PbBr2 (No. 136) by PBE (remark: without LO-TO splitting) => top optical phonon 141 cm-1
CdMnTe2 (No. 8) by PBEsol0 => net moment 0.00 μB/atom
WC-type MoP, +2.4% (0001) biaxial strain, out-of-plane dimension fixed by SevenNet-l3i5 (machine-learned potential) => lowest optical phonon at the zone centre (negative if imaginary) 289.2 cm⁻¹
NaLiS2 (P3m1), +1.5% biaxial strain in the (0001) plane by PET-OMat-S (machine-learned potential) => volume 20.2 Å³/atom
Au2Ag3Pd3In2 (No. 6), Pm configuration, 42% heteroatomic pairs by PBEsol => density of states within about 0.2 eV of the Fermi level 0.316 states/eV per atom, energy relative to the Pm order with 67% unlike pairs -35.15 meV/atom
RbNaO (No. 129) by LDA => energy of formation -1.13 eV/atom
Cu3Ga3Se2STe3, nanosheet by PBE => density of states within about 0.2 eV of the Fermi level 0.379 states/eV per atom
Cs2HgCl4 (No. 4), (010) biaxial strain, ε = +0.8% by PBEsol (remark: doubtful) => hole mass (harmonic mean over directions) 1.399 m_e
AlPSe2Te2, sheet, on the lattice of AlVSe2Te2 by HSEsol (remark: doubtful: this k-mesh is coarse for a metal) => work function 5.28 eV
ilmenite-type MnGeO3, +1% uniaxial deformation along [0001] by PBEsol => mean transverse strain -0.247 %
ZrMn6Al3As3 (No. 187), +4.5% (0001) biaxial strain, out-of-plane dimension fixed by PET-OMat-S (machine-learned potential) => energy relative to the unstrained cell 55.01 meV/atom, mean in-plane stress, positive in tension 11.85 GPa
BaSr2Zr3O9 (Cmmm) by PBE (remark: doubtful) => hole mass (harmonic mean over directions) 1.270 m_e